vanadium(III) fluoride (space group #12) was studied in DFT-LDA, where its largest atomic spin magnetic moment equals 2.036 μ_B. Within r2SCAN meta-GGA, ordered Mg0.4Zn0.6S0.4Se0.6 (space group #44) ((010) in-plane biaxial strain of -1%) is found to have a me* of 0.19 mₑ. HfZrAl (space group #194) was studied in HSE06 hybrid DFT, where its calculated E_gap equals 0.00 eV. EuZnSbF (space group P4/nmm) (+1.5% shear strain between [001] and [100]) was studied in HSE06 hybrid DFT, where its largest atomic spin magnetic moment equals 6.718 μ_B. In experiments on UAs (Pm-3m), the bulk modulus is 121.6 GPa (8-coordinate, high-pressure phase). uranium arsenide (space group #221) was studied in MACE-MPA-0 (machine-learned potential), where its bulk modulus K equals 103 GPa. Within PBEsol+SOC, Bi2STeH2 (space group P-3m1) is found to have a density of states within about 0.2 eV of the Fermi energy of 0.167 states/eV per atom. BiSb3P4Te4 (space group #1) was studied in vdW-DF2 (remark: doubtful: it relaxed to a cell whose proportions differ from the given one's by over 8%), where its wavenumber of the lowest-lying optical phonon at the Brillouin zone centre (negative if imaginary) equals 22.79 cm⁻¹. Cs2AlH4F (space group P4/mmm) was studied in DFT (PBEsol), where its median ħω of optical transitions equals 8.247 eV. thortveitite (scandium disilicate) (under 2.5 GPa) was studied in HSE06 hybrid DFT, where its maximum first-shell bond length around silicon equals 1.628 angstrom and its ΔV/V equals -1.406 %. C4H8N2S4 (space group #12) was studied in r2SCAN meta-GGA, where its me* equals 1.52 mₑ. Nb2CSe2 (space group R-3m) (started as R-3m) was studied in RPA@r2SCAN, where its ΔHf equals -0.89 eV per atom. Within r2SCAN meta-GGA, In7GaAs4Bi4 (space group Pm) (+1% uniaxial strain along [010]) is found to have a maximum first-shell bond length around bismuth of 2.932 angstrom and a strain averaged over the two transverse directions of -0.282 %. Within MS0, Zr5IrIn4 (space group P4/mmm) is found to have a density of states within about 0.2 eV of the Fermi energy of 0.655 states/eV per atom. NaIF (space group #139) was studied in DFT (PBEsol), where its ΔHf equals -1.69 eV per atom. Al2Ti2O7 (space group #15) was studied in DFT (PBEsol) (remark: doubtful), where its hole effective mass mh* harmonically averaged over directions equals 2.763 mₑ. Ti4SnC2Se (space group #187) (under 20 GPa) was studied in r2SCAN meta-GGA, where its a-axis lattice constant equals 3.105 angstrom, its c equals 12.29 angstrom, its calculated density equals 6.687 g/cm³, its average distance from each atom to its closest neighbor equals 2.242 angstrom, its d_min(Sn–first shell) equals 2.827 angstrom and its maximum first-shell bond length around tin equals 3.105 angstrom.